{"formula": "bare W(110)", "case": "reaction Ta(NMe2)5 → Ta(NMe2)4* + NMe2* (dissociative adsorption), 1.13 nm² cell", "xc": "r2SCAN+rVV10", "remark": "other bonds change too", "Bader charge of the reacting W atom at the transition state [e]": -0.03, "Bader charge of the reacting Ta atom at the transition state [e]": 2.11, "Bader charge of the reacting N atom at the transition state [e]": -1.18}
{"formula": "bare monoclinic WO3(001)", "case": "reaction MeOH → OMe* + H* (dissociative adsorption), 1.08 nm² cell", "xc": "r2SCAN+rVV10", "remark": "the saddle may be that of another motion", "Bader charge of the reacting W atom at the transition state [e]": 3.19, "Bader charge of the reacting H atom at the transition state [e]": 0.63}